DFT results

Q: What does ωB97M-V//ωB97X-D3(BJ) give for an intermediate of the gas-phase silylation Pt(acac)2 + SiH4 → Pt(SiH3)(acac) + Hacac (singlet, whose only reacting bonds are the old Pt-O and the new Pt-Si; Hacac: acetylacetone (enol), acac: acetylacetonate) (remark: not checked against measurements)?
A: The enthalpy minus the summed enthalpies of the isolated reactants, all at 298 K is -31.0 kJ/mol.

Task: estimate the HSE06 ΔSCF on r2SCAN+rVV10 geometries result for a Si atom (in Cl3Si; bonded to 3 Cl, and to N of the surface) of reacted SiCl4 (split into Cl3H2NSi (with NH2 from the slab, with no bond to the surface) and Cl (on Al)) on AlN(0001), with NH2 on three in four of the top Al atoms and NH3 on the rest (coverage 1.00 per nm²) (remark: not checked against measurements; the slab has an unscreened polarization field; other products may be lower).
Answer: EB(Si 2p3/2) − EB(Si 2p3/2 of Si bonded to 4 Cl in gas-phase SiCl4) -2.52 eV

Task: estimate the r2SCAN+rVV10 result for B on P's site in In4AsP3 in P-43m (an ordered alloy) (remark: this charge state isn't settled).
Answer: Bader charge on B for defect charge state q = 0 -0.73 e

Q: What does ωB97M-V without VV10//ωB97X-D3(BJ) give for gaseous InH(OH2) (name: aquahydridoindium)?
A: The magnitude of the dipole moment is 2.15 D.

Task: estimate the r2SCAN with HSE06 band edges result for a Mg-for-Nb substitution (Mg(Nb)) in B-niobia (remark: a further charge may be stable).
Answer: most positive thermodynamically stable charge state -1 e and lowest charge state that is stable -3 e

Task: estimate the HSE06 result for a K substitutional (K(Ge)) in diamond-cubic germanium in No. 227 (remark: an unsure finite-size correction; a charge may not be stable; not converged with the cell's size; this method missed its lab check on levels).
Answer: 0–0 transition energy for hole capture starting from charge state -2 0.54 eV

Q: What does harmonic transition-state theory on rev-vdW-DF2 give for the decomposition of surface-bound CH3C(CH3)C(CH3)CH3 to surface-bound CH3C(CH2)C(CH3)CH3 and hydrogen adatom on Ru(0001) (remark: this method missed its lab check on barriers)?
A: The log10(kf/s⁻¹) at 200 °C is 11.0, the log10(kf/s⁻¹) at 300 °C is 11.3, the log10(kf/s⁻¹) at 400 °C is 11.4, the base-10 logarithm of the per-site reverse rate constant in s⁻¹ at 300 °C and unit coverages is 5.5 and the log10 of the reactive sticking probability at 300 °C is 0.0.

Q: What does RPBE//r2SCAN+rVV10 give for aniline adsorbed on bare Mo(110) (1.12 nm² cell) (remark: not checked against measurements)?
A: The molecular ΔE_ads (negative for binding) is -1.28 eV.

Task: estimate the r²SCAN result for interstitial carbon at the (114)/[1-10] symmetric tilt boundary in WSi2 (C11b structure) (1 solute atom per 0.82 nm²) (remark: not checked against measurements).
Answer: ΔE_seg for the preferred segregation site, vs an interstitial site in bulk WSi2 (<0 = bound) -3.03 eV

Task: estimate the B2GP-PLYP-D3(BJ)//ωB97X-D3(BJ) result for the gas-phase dissociative electron attachment e⁻ + Ir(NMe2)2 → Ir(NMe2) + NMe2⁻ (remark: not checked against measurements).
Answer: 0 K thermochemical limit for the reaction 3.07 eV

Task: estimate the r²SCAN result for an O atom (bonded to 1 Ga and 2 Zn; 3.03 Å from the defect) at an O vacancy (charge 0; the missing O was bonded to 2 Ga and 2 Zn; nearest metals Ga at 1.6 Å, Ga at 1.7 Å, Zn at 2.6 Å, Zn at 2.8 Å and Zn at 3.3 Å) in amorphous gallium zinc oxide with an atomic Ga:Zn ratio of 1:2 (remark: not checked against measurements; a learned potential made the glass; includes a lasting rearrangement of the glass; with the core hole its sign may differ).
Answer: O 1s BE shift (initial state only) vs. mean O BE of the defect-free film -0.80 eV and initial-state O 1s core-level binding energy shift relative to the same atom in the defect-free structure -0.31 eV

Task: estimate the PBEsol result for hexagonal HfPtAl in No. 189 (r2SCAN-relaxed structure).
Answer: mean Fermi velocity vF 3.57 ×10⁵ m/s

Task: estimate the r2SCAN-D4/SMD//B3LYP-D4 result for the aqueous oxidation of the Si-Ge bond of SiH(GeH3)(SiH3)-GeH3 (a cluster model of SiGe) by H2O2 (3 further explicit waters, etchant at 1 mol/L, multistep oxidation) (remark: this method missed its lab check; ωB97M-V's barriers for Ge and SiGe are far above those from measured etch rates).
Answer: maximum Gibbs energy rise from the reactants or any minimum to a later transition state at 25 °C 97.2 kJ/mol and log₁₀(k_TST/s⁻¹) per bond (25 °C, [etchant] = 1 M) -4.2

Q: What does ωB97M-V//ωB97X-D3(BJ) give for the gas-phase dissociation TeH(NEtMe)⁺ → Te(NEtMe) + H⁺ (remark: not checked against measurements; the ion is at best metastable)?
A: The dissociation energy D_0 is 8.55 eV.

Task: estimate the r²SCAN result for an H atom (neighbours In at 1.69 Å (which has 4 O); nearest O at 2.56 and 2.70 Å; H at 2.24 Å) at an O vacancy holding two H (charge 0; as two H on metals; the missing O was bonded to 2 In and 1 Ga; nearest metals In at 2.0 Å, Ga at 2.0 Å, In at 2.9 Å, Ga at 3.6 Å and Ga at 3.9 Å) in amorphous InGaZnO4 (remark: such values missed their lab check, which had only other elements; a learned potential made the glass; includes a lasting rearrangement of the glass).
Answer: nuclear quadrupole coupling constant C_Q of ²H 0.065 MHz and electric field gradient asymmetry parameter 0.04

Q: What does rev-vdW-DF2//r2SCAN+rVV10 give for MoCl5 adsorbed on a full inhibitor layer of butanethiol (bound by BuSH + OH* → C4H9S* + H2O; 5.6 per nm²), less one molecule per cell, on Cu2O(100) with 5.6 bridging OH per nm² (a model of copper's native oxide) (1.43 nm² cell) (remark: not checked against measurements)?
A: The molecular ΔE_ads (negative for binding) is -0.93 eV.

Task: estimate the r2SCAN+rVV10 result for Si(111):H with one H on every top-layer Si atom, plus 5.2 adsorbed H per nm² (simulation cell with a 1.15 nm² cross-section parallel to the surface) (remark: a rebuilt layer, which a real surface needn't reach).
Answer: initial mean Bader charge on lifted surface Si with 2 bonds to added H -0.01 e and mean Bader charge after the modification, lifted surface Si bonded to 2 H of the added atoms 2.08 e

Q: What does DD-PBE0 give for Cl_i in a-In-Ga-O (In:Ga = 1:2) (site where the -1 charge state is a chloride anion, Cl coordinated to one Ga at 2.45 Å and two In at 2.50 and 2.67 Å, EF at the conduction band edge, with respect to 1/2 Cl2) (remark: a learned potential made the glass; not checked against measurements; one site in one model; includes a lasting rearrangement of the glass)?
A: The formation energy at charge -1 is -0.87 eV.

Task: estimate the DLPNO-CCSD(T)/CBS//B3LYP-D4 plus ωB97M-V/SMD solvation result for the aqueous cleavage of the Si-Si bond of SiH2(OH)-SiH2CH3 (a cluster model of carbon-doped silicon) by F⁻ (3 extra explicit H2O, [etchant] = 1 M, associative pathway) (remark: this method missed its lab check; the change with temperature is unreliable).
Answer: log₁₀(k_TST/s⁻¹) per bond (80 °C, [etchant] = 1 M) -2.0

Task: estimate the scalar-relativistic r2SCAN result for an isolated system of one neutral scandium atom and one neutral platinum atom (lowest-energy electronic solution found).
Answer: ε_HOMO(R = 0.3 Å) -4.54 eV, ε_HOMO(R = 0.35 Å) -3.77 eV, ε_HOMO(R = 0.4 Å) -4.74 eV, ε_HOMO(R = 0.45 Å) -1.83 eV, ε_HOMO(R = 0.5 Å) -2.44 eV and ε_HOMO(R = 0.6 Å) -2.42 eV

Q: What does LAK + Boltzmann transport with a constant mean free path give for hexagonal Li2ZnGe in No. 194 (r2SCAN-relaxed structure) (remark: not checked against measurements)?
A: The orbital MR (B ⊥ I, Bλ = 100 T nm, three-axis average) is 3.0 %, the orbital MR (B ⊥ I, Bλ = 1000 T nm, three-axis average) is 66 %, the three-axis-averaged longitudinal orbital magnetoresistance at Bλ = 100 T·nm is 0.22 % and the three-axis-averaged longitudinal orbital magnetoresistance at Bλ = 1000 T·nm is 3.4 %.

Task: estimate the PBEsol result for polar Pca21 HfO2 containing 6.25 Al atoms per 100 cation sites and 1.56 compensating vacancies per 100 O sites (dopants successively filling adjacent cation sheets normal to [001]) (shift-across path via Pbcm (O crosses the cation planes), homogeneous reversal, Hf30Al2O63 cell, zero stress) (remark: the same calculation in r2SCAN+rVV10 missed its lab check; real films switch at far lower fields).
Answer: forward intrinsic coercive field (maximum-slope estimate from the switching path) 14.5 MV/cm and backward intrinsic coercive field (maximum-slope estimate from the switching path) 14.5 MV/cm

Q: What does r²SCAN give for an In atom (neighbours O at 2.13, 2.13, 2.21, 2.21 and 2.30 Å; nearest metal Ga at 3.12 Å; 4.55 Å from the defect) at an O vacancy (charge +1; the missing O was bonded to 3 Ga; nearest metals Ga at 1.8 Å, Ga at 2.5 Å, Ga at 2.7 Å, In at 3.0 Å and Ga at 3.3 Å) in amorphous indium gallium oxide with an atomic In:Ga ratio of 1:1 (remark: not checked against measurements; a learned potential made the glass; it may ionize in a larger cell; this method's Ga and In couplings were 30 to 70% too small in two measured radicals; the isotropic part lacks core polarization; this form is never the stable one in HSE06)?
A: The isotropic part of the ¹¹⁵In hyperfine tensor is 142 MHz, the weakest principal hyperfine coupling to the indium-115 nucleus is 141 MHz, the middle eigenvalue of the In-115 hyperfine matrix (ordered by magnitude) is 141 MHz and the strongest principal hyperfine coupling to the indium-115 nucleus is 144 MHz.

Task: estimate the CCSD(T)//ωB97X-D3(BJ) result for the MoF⁺ + NH2 + 2e⁻ channel in electron ionization of gas-phase MoF(NH2) (remark: not checked against measurements).
Answer: 0 K thermochemical limit for the reaction 11.57 eV